r²SCAN+rVV10 gives hauerite (MnS2) (space group Pa-3) a maximum local magnetic moment of 4.24 Bohr magnetons, a net magnetization of 0.00 T and a min(E_non-FM) − E_FM of -127 meV per magnetic atom. As measured, it has an ordered moment of 5 μB (for Mn, 4.2 K).
r2SCAN predicts that V2Sn (space group I4/mmm) has a maximum local magnetic moment of 1.61 Bohr magnetons, a net magnetization of 0.00 T and a Fermi-level spin polarization magnitude of 0.00 %.
r²SCAN+rVV10 gives Y2Cr2S5 (space group Pbca) a maximum local magnetic moment of 3.41 Bohr magnetons, a net magnetization of 0.00 T and a min(E_non-FM) − E_FM of -32 meV per magnetic atom.
r2SCAN gives Tb2Mn2O5 (space group Cm) (remark: 4f moments left out) a maximum local magnetic moment of 4.04 Bohr magnetons, a net magnetization of 0.00 T and a min(E_non-FM) − E_FM of -75 meV per magnetic atom.
r²SCAN+U+rVV10 predicts that BiCoMn2O6 (space group Pc) has a maximum local magnetic moment of 3.38 Bohr magnetons, a net magnetization of 0.00 T and a min(E_non-FM) − E_FM of -14 meV per magnetic atom.
r²SCAN+rVV10 gives MnZrSe3 (space group P4/nmm) (remark: the magnetic order is undecided) a maximum local magnetic moment of 4.13 Bohr magnetons, a net magnetization of 0.03 T, a Fermi-level spin polarization magnitude of 36 % and a min(E_non-FM) − E_FM of -2 meV per magnetic atom.
r²SCAN+U predicts that CrMoO4 (space group I41md) has a maximum local magnetic moment of 2.41 Bohr magnetons, a net magnetization of 0.73 T and a min(E_non-FM) − E_FM of 18 meV per magnetic atom.
r2SCAN predicts that Mg2Ta8VBe36C28 (space group P4/mmm) has a maximum local magnetic moment of 0.89 Bohr magnetons, a net magnetization of 0.00 T, a Fermi-level spin polarization magnitude of 0.00 % and a min(E_non-FM) − E_FM of -8 meV per magnetic atom.
r²SCAN+U+rVV10 predicts that WSeF2 (space group Pnnm) has a maximum local magnetic moment of 1.40 Bohr magnetons, a net magnetization of 0.00 T and a min(E_non-FM) − E_FM of -89 meV per magnetic atom.
r²SCAN+rVV10 gives CoRhBi (space group I-4m2) a maximum local magnetic moment of 2.03 Bohr magnetons, a net magnetization of 0.00 T, a Fermi-level spin polarization magnitude of 0.00 % and a min(E_non-FM) − E_FM of -37.2 meV per magnetic atom.
r²SCAN+U gives NiIn3O6 (space group R3) a maximum local magnetic moment of 1.08 Bohr magnetons, a net magnetization of 0.10 T and a min(E_non-FM) − E_FM of 2 meV per magnetic atom.
r2SCAN gives Sc3Si (space group Cmcm) a maximum local magnetic moment of 0.30 Bohr magnetons, a net magnetization of 0.00 T, a Fermi-level spin polarization magnitude of 0.00 % and a min(E_non-FM) − E_FM of -23.9 meV per magnetic atom.
r²SCAN+U predicts that Ni2MoO5 (space group I41/amd) has a maximum local magnetic moment of 1.66 Bohr magnetons, a net magnetization of 0.00 T and a min(E_non-FM) − E_FM of -25 meV per magnetic atom.
r2SCAN gives Cr2GaGe (space group P21) a maximum local magnetic moment of 3.07 Bohr magnetons, a net magnetization of 0.00 T, a Fermi-level spin polarization magnitude of 0.00 % and a min(E_non-FM) − E_FM of -235 meV per magnetic atom.
r²SCAN+U gives CrWO4 (space group Cmmm) a maximum local magnetic moment of 2.47 Bohr magnetons, a net magnetization of 0.73 T and a min(E_non-FM) − E_FM of 3 meV per magnetic atom.
r²SCAN+rVV10 gives UReO6 (space group P4/mmm) a maximum local magnetic moment of 0.23 Bohr magnetons, a net magnetization of 0.05 T, a Fermi-level spin polarization magnitude of 69 % and a min(E_non-FM) − E_FM of 5 meV per magnetic atom.
r²SCAN+U+rVV10 gives FeTiSnO6 (space group P2/m) a maximum local magnetic moment of 3.94 Bohr magnetons, a net magnetization of 0.00 T and a min(E_non-FM) − E_FM of -108 meV per magnetic atom.
r2SCAN predicts that La4Fe6O15 (space group Cm) has a maximum local magnetic moment of 3.63 Bohr magnetons, a net magnetization of 0.00 T and a min(E_non-FM) − E_FM of -207 meV per magnetic atom.
r²SCAN+rVV10 predicts that ScCoPdIn (space group P4/nmm) (remark: the magnetic order is undecided) has a maximum local magnetic moment of 1.48 Bohr magnetons, a net magnetization of 0.00 T, a Fermi-level spin polarization magnitude of 0.00 % and a min(E_non-FM) − E_FM of -2 meV per magnetic atom.
r2SCAN predicts that PtAu2O5 (space group P-1) (remark: the magnetic order is undecided) has a maximum local magnetic moment of 0.08 Bohr magnetons, a net magnetization of 0.01 T, a Fermi-level spin polarization magnitude of 26 % and a min(E_non-FM) − E_FM of 3 meV per magnetic atom.
r²SCAN+rVV10 gives TaCo3CuAs4 (space group P21/m) (remark: the magnetic order is undecided) a maximum local magnetic moment of 0.46 Bohr magnetons, a net magnetization of 0.05 T, a Fermi-level spin polarization magnitude of 18 % and a min(E_non-FM) − E_FM of 0.0 meV per magnetic atom.
r2SCAN predicts that Cu2RuWO6 (space group P2/c) (remark: the magnetic order is undecided) has a maximum local magnetic moment of 1.17 Bohr magnetons, a net magnetization of 0.18 T, a Fermi-level spin polarization magnitude of 99 % and a min(E_non-FM) − E_FM of 0.0 meV per magnetic atom.
r²SCAN+U gives SrLa2MnO6 (space group Cmcm) a maximum local magnetic moment of 2.57 Bohr magnetons, a net magnetization of 0.00 T and a min(E_non-FM) − E_FM of -44 meV per magnetic atom.
r2SCAN gives MnBe3 (space group P4/mmm) a maximum local magnetic moment of 1.70 Bohr magnetons, a net magnetization of 0.00 T, a Fermi-level spin polarization magnitude of 0.00 % and a min(E_non-FM) − E_FM of -15 meV per magnetic atom.